We ran HSE on orthorhombic Ag1 Au1 Ga4 La2 in Amm2, orthorhombic and found that its electronic density of states near the Fermi level (within about 0.4 eV) is 0.299 states/eV per atom, its VRH shear modulus G is 45.19 GPa, its modulus of elasticity (Hill average) is 113.2 GPa, its largest normal-mode wavenumber at the simulation cell's Brillouin-zone center is 209.5 cm^-1, its E_mix (ref. LaAuGa2 and LaAgGa2, both Cmcm) is 4.094 meV per atom and its Hill-averaged Poisson ratio is 0.252.
When a V_C[0] center (site 4 of 5) in rhombohedral C5 Hf2 Mo1 Zr2 in R3m, rhombohedral (30-atom cell) is calculated with MS-B86bl, the electronic density of states near the Fermi level (within about 0.4 eV) is 0.224 states/eV per atom.
When tetragonal In1 Pd12 Sc3 in P4/mmm, tetragonal is calculated with HSE, the electronic density of states near the Fermi level (within about 0.4 eV) is 0.414 states/eV per atom.
When tetragonal Ga3 In5 Te8 in I4/mmm, tetragonal is calculated with HISS, the electronic density of states near the Fermi level (within about 0.4 eV) is 0.344 states/eV per atom.
We ran BEEF-vdW on YV4Cu3O12 in Im-3 and found that its electronic density of states near the Fermi level (within about 0.4 eV) is 0.393 states/eV per atom, its DOS spin polarization near EF is 68.74 % and its largest single-site spin moment (m_max) is 0.835 μ_B.
We ran r²SCAN on orthorhombic Al2 Mn3 Re1 in Amm2, orthorhombic and found that its electronic density of states near the Fermi level (within about 0.4 eV) is 0.685 states/eV per atom and its E_mix (ref. Mn2Al and Re2Al, both I4/mmm) is 19.34 meV per atom.
We ran r²SCAN on a Si_Ag[0] center (site 4 of 4) in tetragonal Ag4 Al8 Ca1 Si1 in P4mm, tetragonal (28-atom cell) and found that its electronic density of states near the Fermi level (within about 0.4 eV) is 0.267 states/eV per atom.
When monoclinic Cu1 Ga1 Mg4 in C2/c, monoclinic is calculated with optB86b-vdW, the electronic density of states near the Fermi level (within about 0.4 eV) is 0.393 states/eV per atom.
We ran r²SCAN on W substituting for Nb (next to 1 In, 12 Mn and 3 Nb) in Nb3Mn8In in P3m1 (1 in 9) (remark: doubtful) and found that its electronic density of states near the Fermi level (within about 0.4 eV) is 0.931 states/eV per atom, its DOS spin polarization near EF is 17.92 %, its net μ_spin per cell is 24.39 μ_B and its largest single-site spin moment (m_max) is 2.337 μ_B.
We ran HSE on a N_i[0] center in orthorhombic Au12 Cu1 In3 in Amm2, orthorhombic (32-atom cell) and found that its electronic density of states near the Fermi level (within about 0.4 eV) is 0.247 states/eV per atom.
When Cl substituting for Se (next to 2 Pt and 1 Ta) in a sheet of TaPtS2Se2 (25% Cl) is calculated with HSE, the electronic density of states near the Fermi level (within about 0.4 eV) is 0.249 states/eV per atom.
When orthorhombic Ag2 Cu2 O3 in Fddd, orthorhombic is calculated with BEEF-vdW, the electronic density of states near the Fermi level (within about 0.4 eV) is 0.382 states/eV per atom, the DOS spin polarization near EF is 15.41 % and the largest single-site spin moment (m_max) is 0.239 μ_B.